Calculated properties

Within rev-vdW-DF2//r2SCAN+rVV10, tricarbonyl(trimethylenemethane)ruthenium adsorbed on a full inhibitor layer of 1,3-diisopropylimidazol-2-ylidene (bound by IiPr → C9H15N2* + ½ H2; 1.7 per nm²) on bare TiN(100) (1.78 nm² cell) (remark: not checked against measurements; its electronic state is in doubt) is found to have an adsorption energy of the intact molecule, negative when bound of -0.67 eV. Within optB88-vdW//r2SCAN+rVV10, tetrakis(dimethylamido)hafnium adsorbed on a full inhibitor layer of (dimethylamino)trimethylsilane (bound by SiMe3(NMe2) → SiC5H14N* + ½ H2; 2.2 per nm²), less one molecule per cell, on bare Ru(10-10) (0.92 nm² cell) (remark: not checked against measurements; crowded by its periodic images; its electronic state is in doubt; r2SCAN+rVV10's magnetism here may be an artefact) is found to have an adsorption energy of the intact molecule, negative when bound of -1.45 eV. Bis(ethylcyclopentadienyl)ruthenium adsorbed on a full inhibitor layer of bis(dimethylamino)dimethylsilane (bound by SiMe2(NMe2)2 + H* → SiC4H12N* + C2H7N; 1.7 per nm²), less one molecule per cell, on amorphous HfO₂ with 6.7 OH per 100 Å² of surface (1.19 nm² cell) was studied in HSE06-D3(BJ)//r2SCAN+rVV10 (remark: not checked against measurements; one patch of a glass that a learned potential made), where its adsorption energy of the intact molecule, negative when bound equals -1.59 eV. Within rev-vdW-DF2//r2SCAN+rVV10, tetrakis(dimethylamido)hafnium adsorbed on a full inhibitor layer of ethanol (bound by EtOH → C2H5O* + H*; 5.1 per nm²) on bare C54-TiSi2(001) (1.57 nm² cell) (remark: not checked against measurements; the slab has a lower form) is found to have an adsorption energy of the intact molecule, negative when bound of -0.50 eV. Within rev-vdW-DF2//r2SCAN+rVV10, MoCl5 adsorbed on a full inhibitor layer of (dimethylamino)trimethylsilane (bound by SiMe3(NMe2) → SiC3H9* + C2H6N*; 1.2 per nm²), less one molecule per cell, on 0.50 ML O/W(110) in the (2×1) phase (3-fold hollow sites) (1.70 nm² cell) (remark: not checked against measurements) is found to have an adsorption energy of the intact molecule, negative when bound of -3.11 eV. Within ωB97M-V//r2SCAN+rVV10, tricarbonyl(trimethylenemethane)ruthenium adsorbed on a full inhibitor layer of 1,3-diisopropylimidazol-2-ylidene (bound by IiPr + H* → C9H17N2*; 0.7 per nm²) on methylated amorphous SiO2 (a model of SiOCH), with 2.8 Si-CH3 and 1.4 OH per nm² (1.45 nm² cell) (remark: not checked against measurements; one patch of a glass that a learned potential made; the slab may have a lower form) is found to have an adsorption energy of the intact molecule, negative when bound of -0.60 eV. Tris(methylcyclopentadienyl)yttrium adsorbed on amorphous Si₃N₄, surface groups: 4.3 NH₂/nm² + 4.3 NH/nm² (1.16 nm² cell) was studied in ωB97M-V//r2SCAN+rVV10 (remark: not checked against measurements; one patch of a glass that a learned potential made; the reference surface relaxed to a lower form; the slab has a lower form), where its adsorption energy of the intact molecule, negative when bound equals -1.63 eV. Within rev-vdW-DF2//r2SCAN+rVV10, 3-hexyne adsorbed on bare cubic-phase TaN(100) with a distortion (1.54 nm² cell) (remark: not checked against measurements; a structure isn't fully relaxed; its electronic state is in doubt; the ideal slab's distortion is peculiar to this cell) is found to have an adsorption energy of the intact molecule, negative when bound of -2.07 eV. H2 adsorbed on amorphous WO3 with 4.1 OH per nm² (a model of tungsten's native oxide), carrying the product of MoF6 → MoF5* + F* (1.46 nm² cell) was studied in rev-vdW-DF2//r2SCAN+rVV10 (remark: not checked against measurements; one patch of a glass that a learned potential made; the precursor's own reaction is doubtful), where its adsorption energy of the intact molecule, negative when bound equals -0.10 eV. Within optB88-vdW//r2SCAN+rVV10, (cyclopentadienyl)trimethoxohafnium adsorbed on a full inhibitor layer of butanethiol (bound by BuSH → C4H9S* + ½ H2; 6.1 per nm²), less one molecule per cell, on clean Cu(111) surface (1.48 nm² cell) (remark: not checked against measurements) is found to have an adsorption energy of the intact molecule, negative when bound of -1.05 eV. Within rev-vdW-DF2//r2SCAN+rVV10, MoCl5 adsorbed on Ge(100)-(2×1), with one H on each dimer atom (1.28 nm² cell) (remark: not checked against measurements; an electron probably moves on adsorption) is found to have an adsorption energy of the intact molecule, negative when bound of -0.86 eV. Tricarbonyl(trimethylenemethane)ruthenium adsorbed on Si₀.₅Ge₀.₅(100) with OH on each dimer's Si and H on its Ge, on alternate sides of the row (1.22 nm² cell) was studied in optB88-vdW//r2SCAN+rVV10 (remark: not checked against measurements; one random arrangement of the alloy), where its adsorption energy of the intact molecule, negative when bound equals -0.73 eV. Within HSE06-D3(BJ)//r2SCAN+rVV10, MoCl5 adsorbed on a full inhibitor layer of butyltrihydroxysilane (bound by Si(nBu)(OH)3 + OH* → SiC4H11O3* + H2O; 3.6 per nm²) on amorphous Al2O3 with 7.2 OH per nm² (1.11 nm² cell) (remark: not checked against measurements; one patch of a glass that a learned potential made; the slab has a lower form) is found to have an adsorption energy of the intact molecule, negative when bound of -0.59 eV. Bis(ethylcyclopentadienyl)ruthenium adsorbed on a full inhibitor layer of butanethiol (bound by BuSH + OH* → C4H9S* + H2O; 4.1 per nm²) on amorphous MoO₃ with 4.1 × 10¹⁴ OH/cm² (model of Mo native oxide) (1.46 nm² cell) was studied in r2SCAN+rVV10 (remark: not checked against measurements; one patch of a glass that a learned potential made), where its adsorption energy of the intact molecule, negative when bound equals -0.91 eV. MoCl5 adsorbed on a full inhibitor layer of (dimethylamino)trimethylsilane (bound by SiMe3(NMe2) → SiC5H14N* + H*; 2.7 per nm²), less one molecule per cell, on CoSi₂(111) terminating in a Si-Co-Si sandwich layer, without adsorbates (1.10 nm² cell) was studied in rev-vdW-DF2//r2SCAN+rVV10 (remark: not checked against measurements; the adsorbed precursor is ionized, so this holds only at about one per cell), where its adsorption energy of the intact molecule, negative when bound equals -1.25 eV. Tetrakis(ethylmethylamido)hafnium adsorbed on 0.50 ML O/Mo(110) in the (2×1) phase (3-fold hollow sites) (1.12 nm² cell) was studied in r2SCAN+rVV10 (remark: not checked against measurements; crowded by its periodic images), where its adsorption energy of the intact molecule, negative when bound equals -2.92 eV.